Simulation summary

crystal; case; functional; remark; Mo–O distance in the transition state, breaking bond [Å]; magnitude of the TS imaginary frequency with the slab atoms held fixed [cm^-1]; net adsorbate charge at the transition state from Bader analysis [e]; ΔE_ZPE‡ for the forward reaction [eV]
bond scission in MoO₂Br₂* giving MoOBr₂* + O* on Si-terminated tetragonal MoSi₂(112) after adsorption of an additional 16.9 Si atoms nm⁻²; surface cell area 1.24 nm²; rev-vdW-DF2; "the layer has a lower arrangement that the search missed; the barrier may be too high, as the path starts above the reactants' lowest state; the surface itself rearranges; counts from the reactant's rearranged layer; the top may be too high, as its layer is in a higher form than the reactant's"; 2.68; 34; -1.80; -0.02